Calculations on MgNbFeAl (F-43m) (on the lattice of MgNbRuAl) with N12 yield an electron band mass of 0.41 m0.
With PBEsol, we obtain for HfZr6In (Amm2) (remark: doubtful: it relaxed to a cell whose proportions differ from the given one's by over 8%) a density of electronic states g(E) within roughly 0.4 eV on either side of the Fermi level of 1.217 states/eV per atom and an E − E(P4/mmm ordering) of 6.504 meV/atom.